Calculated properties

[optB88-vdW//rev-vdW-DF2] process that consumes Mo(PF3)6(g) and 2 O3(g) and evolves 6 POF3(g) per atom of solid molybdenum deposited (remark: this method missed its lab check, putting depositions too far uphill): ΔE_elec of reaction = -16.15 eV, ΔG at 200 °C with each gas at 1 bar = -18.16 eV, ΔG at 300 °C with each gas at 1 bar = -18.57 eV, ΔG at 400 °C with each gas at 1 bar = -18.96 eV
[optB88-vdW//rev-vdW-DF2] the reaction Ru(chd)(CO)3(g) + 3 O3(g) → Ru(s) + C6H6(g) + 3 CO2(g) + H2(g) + 3 O2(g), chd: 1,3-cyclohexadiene (remark: this method missed its lab check, putting depositions too far uphill): ΔE_elec of reaction = -11.05 eV, ΔG at 200 °C with each gas at 1 bar = -13.61 eV, ΔG at 300 °C with each gas at 1 bar = -14.11 eV, ΔG at 400 °C with each gas at 1 bar = -14.60 eV
[rev-vdW-DF2] reaction Rh(acac)3(g) → Rh(s) + 27/4 C(s) + 3 CO2(g) + 21/4 CH4(g), acac: acetylacetonate (remark: this method missed its lab check, putting depositions too far uphill): ΔE_elec of reaction = -4.12 eV, ΔG at 200 °C with each gas at 1 bar = -9.22 eV, ΔG at 300 °C with each gas at 1 bar = -10.18 eV, ΔG at 400 °C with each gas at 1 bar = -11.11 eV
[optB88-vdW//rev-vdW-DF2] reaction of gaseous Mo(C6H6)2 with 4 Si2Cl6(g) to give solid MoSi2, 2 C6H6(g) and 6 SiCl4(g) (remark: this method missed its lab check, putting depositions too far uphill): ΔE_elec of reaction = -2.87 eV, ΔG at 200 °C with each gas at 1 bar = -4.66 eV, ΔG at 300 °C with each gas at 1 bar = -5.00 eV, ΔG at 400 °C with each gas at 1 bar = -5.33 eV
[rev-vdW-DF2] reaction Rh(CH2CHCHCH2)Cp(g) + 9/2 N2H4(g) → Rh(s) + 9 HCN(g) + 10 H2(g) (remark: this method missed its lab check, putting depositions too far uphill): ΔE_elec of reaction = 9.46 eV, ΔG at 200 °C with each gas at 1 bar = -2.31 eV, ΔG at 300 °C with each gas at 1 bar = -4.20 eV, ΔG at 400 °C with each gas at 1 bar = -6.12 eV
[RPBE//rev-vdW-DF2] reaction 7/2 [AlH(CH3)2]2(g) + 1/3 [CuI]3(g) → CuAl2(s) + 4 Al(CH3)3(g) + Al(CH3)2I(g) + 7/2 H2(g) (remark: this method missed its lab check, putting depositions too far uphill): ΔE_elec of reaction = 0.71 eV, ΔG at 200 °C with each gas at 1 bar = -2.66 eV, ΔG at 300 °C with each gas at 1 bar = -3.31 eV, ΔG at 400 °C with each gas at 1 bar = -3.96 eV
[rev-vdW-DF2] reaction Ta(CH3O)5(g) + 2 SiH3N(CH3)2(g) → TaSi2(s) + 2 CH3NCH2(g) + 5 CO(g) + 23/2 H2(g) (remark: this method missed its lab check, putting depositions too far uphill): ΔE_elec of reaction = 12.93 eV, ΔG at 200 °C with each gas at 1 bar = 1.19 eV, ΔG at 300 °C with each gas at 1 bar = -0.77 eV, ΔG at 400 °C with each gas at 1 bar = -2.74 eV
[rev-vdW-DF2] reaction Ir(EtCp)(cod)(g) + AlH(CH3)2(g) → IrAl(s) + 17/7 cyclo[C(CCH2)CHCHCHCH](g) + 47/7 H2(g), cod: 1,5-cyclooctadiene (remark: this method missed its lab check, putting depositions too far uphill): ΔE_elec of reaction = 5.69 eV, ΔG at 200 °C with each gas at 1 bar = -0.23 eV, ΔG at 300 °C with each gas at 1 bar = -1.18 eV, ΔG at 400 °C with each gas at 1 bar = -2.15 eV
[r²SCAN+rVV10//rev-vdW-DF2] reaction 5 Al(CH3CH(CH2)CH3)3(g) + ScCp2Cl(g) → Al3Sc(s) + AlCp(g) + AlCl(g) + CpH(g) + 15 CH3C(CH2)CH3(g) + 7 H2(g) (remark: this method missed its lab check, putting depositions too far uphill): ΔE_elec of reaction = 16.14 eV, ΔG at 200 °C with each gas at 1 bar = 0.55 eV, ΔG at 300 °C with each gas at 1 bar = -2.24 eV, ΔG at 400 °C with each gas at 1 bar = -5.03 eV
[r²SCAN+rVV10//rev-vdW-DF2] reaction 4 [Al(N(CH3)2)3]2(g) + RuCl2(CO)3(g) → RuAl6(s) + 2 AlCl(g) + 12 HN(CH3)2(g) + 12 CH3NCH2(g) + 3 CO(g) (remark: this method missed its lab check, putting depositions too far uphill): ΔE_elec of reaction = 31.51 eV, ΔG at 200 °C with each gas at 1 bar = 10.67 eV, ΔG at 300 °C with each gas at 1 bar = 6.68 eV, ΔG at 400 °C with each gas at 1 bar = 2.73 eV
[RPBE//rev-vdW-DF2] reaction 1/2 [CoCl2]2(g) + 6 SiH3Cl(g) → CoSi2(s) + 4 SiCl2(g) + 9 H2(g) (remark: this method missed its lab check, putting depositions too far uphill): ΔE_elec of reaction = 2.11 eV, ΔG at 200 °C with each gas at 1 bar = -1.87 eV, ΔG at 300 °C with each gas at 1 bar = -2.60 eV, ΔG at 400 °C with each gas at 1 bar = -3.34 eV
[optB88-vdW//rev-vdW-DF2] overall reaction W(C6H6)2 (g) + 2SiCl4 (g) + 4H2 (g) → WSi2 (s) + 2C6H6 (g) + 8HCl (g) (remark: this method missed its lab check, putting depositions too far uphill): ΔE_elec of reaction = 2.95 eV, ΔG at 200 °C with each gas at 1 bar = 0.67 eV, ΔG at 300 °C with each gas at 1 bar = 0.19 eV, ΔG at 400 °C with each gas at 1 bar = -0.29 eV
[optB88-vdW//rev-vdW-DF2] the reaction 1/2 [IrCl3]2(g) + 3/2 HCHO(g) → Ir(s) + 3/2 CO(g) + 3 HCl(g) (remark: this method missed its lab check, putting depositions too far uphill): ΔE_elec of reaction = -1.13 eV, ΔG at 200 °C with each gas at 1 bar = -2.97 eV, ΔG at 300 °C with each gas at 1 bar = -3.30 eV, ΔG at 400 °C with each gas at 1 bar = -3.63 eV
[optB88-vdW//rev-vdW-DF2] reaction 3 Rh(acac)3(g) + 4 SiH4(g) → Rh3Si4(s) + 9 CH3CCH(g) + 63/8 CH2CO(g) + 9/4 CO2(g) + 8 H2(g) + 45/8 H2O(g), acac: acetylacetonate (remark: this method missed its lab check, putting depositions too far uphill): ΔE_elec of reaction = 23.48 eV, ΔG at 200 °C with each gas at 1 bar = 1.56 eV, ΔG at 300 °C with each gas at 1 bar = -2.51 eV, ΔG at 400 °C with each gas at 1 bar = -6.58 eV
[optB88-vdW//rev-vdW-DF2] reaction Ti(CH3)2Cp2(g) + 3 [Al(CH3)2Cl]2(g) + 13/2 H2(g) → Al3Ti(s) + 3 Al(CH3)Cl2(g) + 2 CpH(g) + 11 CH4(g) (remark: this method missed its lab check, putting depositions too far uphill): ΔE_elec of reaction = -1.87 eV, ΔG at 200 °C with each gas at 1 bar = -4.61 eV, ΔG at 300 °C with each gas at 1 bar = -5.32 eV, ΔG at 400 °C with each gas at 1 bar = -5.99 eV
[r²SCAN+rVV10//rev-vdW-DF2] reaction 4 IrAl(s) + IrH(PF3)4(g) → 4 AlF3(s) + 2 Ir2P(s) + IrP2(s) + 1/2 H2(g) (remark: this method missed its lab check, putting depositions too far uphill): ΔE_elec of reaction = -17.80 eV, ΔG at 200 °C with each gas at 1 bar = -16.41 eV, ΔG at 300 °C with each gas at 1 bar = -16.12 eV, ΔG at 400 °C with each gas at 1 bar = -15.83 eV
[rev-vdW-DF2] reaction IrH(PF3)4(g) + SiH3CH3(g) → IrSi(s) + 4 PF3(g) + 3/2 H2(g) + CH4(g) (remark: this method missed its lab check, putting depositions too far uphill): ΔE_elec of reaction = 0.23 eV, ΔG at 200 °C with each gas at 1 bar = -3.09 eV, ΔG at 300 °C with each gas at 1 bar = -3.72 eV, ΔG at 400 °C with each gas at 1 bar = -4.35 eV
[RPBE//rev-vdW-DF2] the reaction TaF5(g) + 5 AlCl3(g) + 5/2 H2(g) → Ta(s) + 5 AlCl2F(g) + 5 HCl(g) (remark: this method missed its lab check, putting depositions too far uphill): ΔE_elec of reaction = 4.17 eV, ΔG at 200 °C with each gas at 1 bar = 2.89 eV, ΔG at 300 °C with each gas at 1 bar = 2.62 eV, ΔG at 400 °C with each gas at 1 bar = 2.35 eV
[optB88-vdW//rev-vdW-DF2] reaction TiBr4(g) + 7/3 Al(CH3)3(g) + 7/2 H2(g) → TiAl(s) + 4/3 AlBr3(g) + 7 CH4(g) (remark: this method missed its lab check, putting depositions too far uphill): ΔE_elec of reaction = -4.28 eV, ΔG at 200 °C with each gas at 1 bar = -3.96 eV, ΔG at 300 °C with each gas at 1 bar = -4.01 eV, ΔG at 400 °C with each gas at 1 bar = -4.03 eV
[rev-vdW-DF2] the reaction Ni(EtCp)2(g) + 4 SiH3Cl(g) → NiSi2(s) + 2 cyclo[C(CCH2)CHCHCHCH](g) + 2 SiCl2(g) + 9 H2(g) (remark: this method missed its lab check, putting depositions too far uphill): ΔE_elec of reaction = 6.43 eV, ΔG at 200 °C with each gas at 1 bar = 0.56 eV, ΔG at 300 °C with each gas at 1 bar = -0.44 eV, ΔG at 400 °C with each gas at 1 bar = -1.46 eV
[optB88-vdW//rev-vdW-DF2] reaction 9 Cu(dmap)2(g) + 22 Al(CH3)3(g) → Cu9Al4(s) + 18 Al(dmap)(CH3)2(g) + 30 CH3(g), dmap: 1-dimethylamino-2-propoxide (remark: this method missed its lab check, putting depositions too far uphill): ΔE_elec of reaction = 7.30 eV, ΔG at 200 °C with each gas at 1 bar = -3.50 eV, ΔG at 300 °C with each gas at 1 bar = -5.36 eV, ΔG at 400 °C with each gas at 1 bar = -7.19 eV
[RPBE//rev-vdW-DF2] the reaction 5/4 [Al(N(CH3)2)3]2(g) + NiCp(NO)(g) + 1/10 H2(g) → NiAl(s) + 1/2 Al(N(CH3)2)3(g) + AlCp(g) + 3/5 HN(CH3)2(g) + 27/5 CH3NCH2(g) + NH3(g) + H2O(g) (remark: this method missed its lab check, putting depositions too far uphill): ΔE_elec of reaction = 3.75 eV, ΔG at 200 °C with each gas at 1 bar = -2.61 eV, ΔG at 300 °C with each gas at 1 bar = -3.81 eV, ΔG at 400 °C with each gas at 1 bar = -5.01 eV
[RPBE//rev-vdW-DF2] reaction 6 Mo(s) + AlH3(N(CH3)3)(g) → 3 Mo2C(s) + AlN(s) + 6 H2(g) (remark: this method missed its lab check, putting depositions too far uphill): ΔE_elec of reaction = -2.32 eV, ΔG at 200 °C with each gas at 1 bar = -6.00 eV, ΔG at 300 °C with each gas at 1 bar = -6.54 eV, ΔG at 400 °C with each gas at 1 bar = -7.11 eV
[optB88-vdW//rev-vdW-DF2] reaction 2 Ni(Me-amd)2(g) + SiH2Cl2(g) → Ni2Si(s) + 3 HMe-amd(g) + CH3NCCH2(g) + HCN(g) + 2 HCl(g), HMe-amd: N,N'-dimethylacetamidine, Me-amd: N,N'-dimethylacetamidinate (remark: this method missed its lab check, putting depositions too far uphill): ΔE_elec of reaction = 1.23 eV, ΔG at 200 °C with each gas at 1 bar = -1.81 eV, ΔG at 300 °C with each gas at 1 bar = -2.41 eV, ΔG at 400 °C with each gas at 1 bar = -3.00 eV